At the r2SCAN+rVV10 level, Mo adatom on free-standing 1H-WSe2 monolayer with a WSe_6 vacancy, one W removed with all six nearest Se (where it lands) (remark: this method missed its lab check) shows a normal distance to the central plane of the 2D layer of 0.46 Å.